Computed values

Calculations on the reaction SiH2N(CH3)2* → N(CH3)2* + SiH2* on Si-terminated CoSi2(111) with rev-vdW-DF2 (remark: not checked against measurements) yield a Δ_rE for separately adsorbed species of 0.31 eV. With r2SCAN+rVV10, we obtain for the reaction SiMe3(NHSiMe3) → C6H18NSi2* + H* (by C-H scission; SiMe3(NHSiMe3) = hexamethyldisilazane) on Cu(111) (clean surface) (0.88 nm² of surface per supercell) (remark: not checked against measurements) a reaction energy from the separated reactants to the adsorbed products of -0.51 eV. Calculations on the reaction Ru(acac)2(CO)2 → C12H13O6Ru* + H* (by C-H scission; Ru(acac)2(CO)2 = bis(acetylacetonato)dicarbonylruthenium) on Ru(0001) (clean surface) (1.57 nm² of surface per supercell) with r2SCAN+rVV10 (remark: not checked against measurements) yield a reaction energy to the adsorbed products relative to the separated reactants (annealed surface) of -4.40 eV. Calculations on SiC(ads) → C(ads) + Si(ads) on Ir(211) with optB88-vdW//rev-vdW-DF2 (remark: not checked against measurements) yield a Δ_rE for separately adsorbed species of -0.88 eV. Calculations on the reaction [C6H6N]* + Ru(tmm)(CO)3 → [C6H6N]Ru(tmm)(CO)2* + CO (Ru(tmm)(CO)3 = tricarbonyl(trimethylenemethane)ruthenium) at a full inhibitor layer of aniline (bound by aniline + OH* → C6H6N* + H2O; 4.2 per nm²), less one molecule per cell, on amorphous HfO₂ surface bearing 6.7 OH groups per nm² (1.19 nm² of surface per supercell) with rev-vdW-DF2//r2SCAN+rVV10 (remark: not checked against measurements; one patch of a glass that a learned potential made) yield a reaction energy from the separated reactants to the adsorbed products of 1.39 eV and a reaction energy from the separated reactants to the separated products of 1.51 eV. Calculations on the cyclo[CH(SiH)CHCHCHCH](a) → Cp(a) + SiH(a) step on a TaSi₂(10-12) slab with Si termination with rev-vdW-DF2 (remark: not checked against measurements) yield a Δ_rE for separately adsorbed species of 0.11 eV. Calculations on the reaction MoO2Cl2 → MoO2Cl* + Cl* on bare Mo(110) (1.12 nm² cell) with r2SCAN+rVV10 (remark: not checked against measurements; other bonds change too) yield a reaction energy to the adsorbed products relative to the separated reactants (annealed surface) of -5.98 eV. With optB88-vdW//rev-vdW-DF2, we obtain for the conversion of adsorbed Ti(NH₂)F₃ to adsorbed Ti(HF)(NH)F₂ on the N/Ti-terminated TiN(100) surface (remark: this method puts whole depositions too far uphill) a Δ_rE for separately adsorbed species of 2.53 eV.